Calculated properties

r2SCAN run on Mg3MoO2N2 (space group P63/mmc, #194) finished: formation enthalpy = -2.0 eV per atom
r2SCAN run on Mo2TcSi (space group P42/mmc, #131) finished: formation enthalpy = -0.3 eV per atom
r²SCAN+U run on GdNi2O5 (space group Pbam, #55) finished: formation enthalpy = -1.8 eV per atom
r2SCAN run on CeZr2GeO8 (space group I-42m, #121) finished: formation enthalpy = -3.2 eV per atom
r²SCAN+rVV10 run on Ba2NdAlO5 (space group P21, #4) finished: formation enthalpy = -3.3 eV per atom
r2SCAN run on VIrGe (space group F-43m) finished: formation enthalpy = -0.6 eV per atom
r²SCAN+rVV10 run on YRu3Si2 (space group Cccm, #66) finished: formation enthalpy = -0.7 eV per atom
r2SCAN run on SrAu2O4 (space group I41/a, #88) finished: formation enthalpy = -1.2 eV per atom
r2SCAN run on CsZnAl2As3 (space group P42/mmc, #131) finished: formation enthalpy = -0.6 eV per atom
r²SCAN+rVV10 run on Y2S3 (space group Pnma, #62) finished: formation enthalpy = -2.4 eV per atom; vs measured: Y2S3 (P21/m): formation enthalpy -1180 kJ/mol (298 K)
r2SCAN run on SnGe3Si4 (space group I-42m, #121) finished: formation enthalpy = 0.1 eV per atom
r2SCAN run on Heusler LiPd2Ga (space group Fm-3m, #225) finished: formation enthalpy = -0.7 eV per atom
r2SCAN run on full-Heusler Fe2TiSi finished: formation enthalpy = -0.5 eV per atom
r2SCAN run on Zr3NbN4 (space group C2/m, #12) finished: formation enthalpy = -1.7 eV per atom
r2SCAN run on Cu2ZnGaAlSe5 (space group P1) finished: formation enthalpy = -0.7 eV per atom
r2SCAN run on BeGaNS (space group R3m, #160) finished: formation enthalpy = -0.9 eV per atom